According to r2SCAN+rVV10, a gain peak (mostly the O-H stretch of OH bonded to Hf and Si) in the infrared difference spectrum (after less before, reacting groups only, field normal to the surface, 20 cm-1 line width) of the step O-HfCl2(OH)* + H2O → O-HfCl(OH)2* + HCl (earlier: HfCl4 binds at O-H and loses Cl as HCl, then H2O replaces the grafted group's Cl with OH, releasing HCl) on OH-terminated α-cristobalite SiO$_2$(101) with 4.9 single Si-OH groups per nm² (1.6 nm² per periodic cell) (remark: not checked against measurements; the product may have lower forms) has a gain in integrated IR intensity per cell, taken as that of one line of matching height of 4.7 km/mol.